DFT results

Task: estimate the scalar-relativistic r2SCAN result for the S + Sc system (two neutral atoms in free space) (lowest electronic state found, head-on collision, by centre-of-mass energy) (remark: not checked against measurements).
Answer: apsis of the collision at 1000 eV 0.4529 Å and apsis of the collision at 3000 eV 0.2949 Å

Q: What does scalar-relativistic MP2 give for the H + W system (two neutral atoms in free space) (lowest electronic state found, head-on collision, by centre-of-mass energy) (remark: not checked against measurements; lacks spin-orbit coupling, which matters here)?
A: The apsis of the collision at 1 eV is 1.196 Å, the apsis of the collision at 3 eV is 1.118 Å, the apsis of the collision at 10 eV is 0.960 Å, the apsis of the collision at 30 eV is 0.763 Å and the apsis of the collision at 100 eV is 0.543 Å.

Q: What does scalar-relativistic r2SCAN give for an isolated pair of neutral B and N atoms (lowest electronic state found, head-on collision, by centre-of-mass energy) (remark: not checked against measurements)?
A: The apsis of the collision at 1 eV is 0.973 Å, the apsis of the collision at 3 eV is 0.938 Å, the apsis of the collision at 10 eV is 0.853 Å, the apsis of the collision at 30 eV is 0.723 Å, the apsis of the collision at 100 eV is 0.520 Å and the apsis of the collision at 300 eV is 0.3308 Å.

Q: What does scalar-relativistic MP2 give for a system of two uncharged Al atoms in free space (lowest electronic state found, head-on collision, by centre-of-mass energy) (remark: not checked against measurements)?
A: The apsis of the collision at 1 eV is 1.871 Å, the apsis of the collision at 3 eV is 1.730 Å, the apsis of the collision at 10 eV is 1.467 Å, the apsis of the collision at 30 eV is 1.133 Å, the apsis of the collision at 100 eV is 0.812 Å and the apsis of the collision at 300 eV is 0.594 Å.

Task: estimate the scalar-relativistic CCSD(T) result for an isolated pair of neutral Ga and Pt atoms (lowest electronic state found, head-on collision, by centre-of-mass energy) (remark: not checked against measurements; lacks spin-orbit coupling, which matters here).
Answer: apsis of the collision at 1 eV 1.747 Å, apsis of the collision at 3 eV 1.688 Å, apsis of the collision at 10 eV 1.557 Å, apsis of the collision at 30 eV 1.374 Å and apsis of the collision at 100 eV 1.133 Å

Task: estimate the scalar-relativistic CCSD(T) result for the Sc + Ti system (two neutral atoms in free space) (lowest electronic state found, head-on collision, by centre-of-mass energy) (remark: not checked against measurements).
Answer: apsis of the collision at 1 eV 1.761 Å, apsis of the collision at 3 eV 1.628 Å, apsis of the collision at 10 eV 1.425 Å, apsis of the collision at 30 eV 1.201 Å, apsis of the collision at 100 eV 0.930 Å and apsis of the collision at 300 eV 0.705 Å

Q: What does scalar-relativistic ωB97M-V give for an isolated pair of neutral I and W atoms (lowest electronic state found, head-on collision, by centre-of-mass energy) (remark: not checked against measurements)?
A: The apsis of the collision at 300 eV is 1.008 Å, the apsis of the collision at 1000 eV is 0.752 Å and the apsis of the collision at 3000 eV is 0.554 Å.

Task: estimate the scalar-relativistic LDA result for the Ge + Xe system (two neutral atoms in free space) (lowest electronic state found, head-on collision, by centre-of-mass energy) (remark: not checked against measurements).
Answer: apsis of the collision at 1 eV 2.249 Å, apsis of the collision at 3 eV 2.052 Å, apsis of the collision at 10 eV 1.773 Å, apsis of the collision at 30 eV 1.488 Å, apsis of the collision at 100 eV 1.167 Å and apsis of the collision at 300 eV 0.907 Å

Task: estimate the scalar-relativistic MP2 result for the H + Ru system (two neutral atoms in free space) (lowest electronic state found, head-on collision, by centre-of-mass energy) (remark: not checked against measurements).
Answer: apsis of the collision at 1 eV 1.096 Å, apsis of the collision at 3 eV 1.027 Å, apsis of the collision at 10 eV 0.886 Å, apsis of the collision at 30 eV 0.712 Å, apsis of the collision at 100 eV 0.512 Å and apsis of the collision at 300 eV 0.3422 Å

Q: What does scalar-relativistic MP2 give for the Sr + Zr system (two neutral atoms in free space) (lowest electronic state found, head-on collision, by centre-of-mass energy) (remark: not checked against measurements; less sure, as one determinant describes the pair poorly)?
A: The apsis of the collision at 1 eV is 2.493 Å.

Task: estimate the scalar-relativistic LDA result for the S + Hf system (two neutral atoms in free space) (lowest electronic state found, head-on collision, by centre-of-mass energy) (remark: not checked against measurements; lacks spin-orbit coupling, which matters here).
Answer: apsis of the collision at 1 eV 1.614 Å, apsis of the collision at 3 eV 1.573 Å, apsis of the collision at 10 eV 1.468 Å, apsis of the collision at 30 eV 1.296 Å, apsis of the collision at 100 eV 1.038 Å and apsis of the collision at 300 eV 0.806 Å

Task: estimate the scalar-relativistic LDA result for an isolated pair of neutral H and V atoms (lowest electronic state found, head-on collision, by centre-of-mass energy) (remark: not checked against measurements).
Answer: apsis of the collision at 1 eV 1.086 Å, apsis of the collision at 3 eV 1.004 Å, apsis of the collision at 10 eV 0.836 Å, apsis of the collision at 30 eV 0.637 Å, apsis of the collision at 100 eV 0.4347 Å and apsis of the collision at 300 eV 0.2799 Å

Task: estimate the scalar-relativistic ωB97M-V result for the Cl + As system (two neutral atoms in free space) (lowest electronic state found, head-on collision, by centre-of-mass energy) (remark: not checked against measurements).
Answer: apsis of the collision at 1 eV 1.666 Å, apsis of the collision at 3 eV 1.600 Å, apsis of the collision at 10 eV 1.456 Å, apsis of the collision at 30 eV 1.261 Å, apsis of the collision at 100 eV 0.992 Å and apsis of the collision at 300 eV 0.735 Å

Task: estimate the scalar-relativistic MP2 result for the B + W system (two neutral atoms in free space) (lowest electronic state found, head-on collision, by centre-of-mass energy) (remark: not checked against measurements; lacks spin-orbit coupling, which matters here).
Answer: apsis of the collision at 1 eV 1.438 Å, apsis of the collision at 3 eV 1.375 Å, apsis of the collision at 10 eV 1.238 Å, apsis of the collision at 30 eV 1.048 Å, apsis of the collision at 100 eV 0.819 Å and apsis of the collision at 300 eV 0.613 Å

Q: What does scalar-relativistic ωB97M-V give for the Li + Cl system (two neutral atoms in free space) (lowest electronic state found, head-on collision, by centre-of-mass energy) (remark: not checked against measurements)?
A: The apsis of the collision at 1000 eV is 0.2298 Å and the apsis of the collision at 3000 eV is 0.120 Å.

Q: What does scalar-relativistic LDA give for the Ar + Fe system (two neutral atoms in free space) (lowest electronic state found, head-on collision, by centre-of-mass energy) (remark: not checked against measurements)?
A: The apsis of the collision at 1 eV is 1.921 Å, the apsis of the collision at 3 eV is 1.686 Å, the apsis of the collision at 10 eV is 1.425 Å, the apsis of the collision at 30 eV is 1.179 Å, the apsis of the collision at 100 eV is 0.898 Å and the apsis of the collision at 300 eV is 0.691 Å.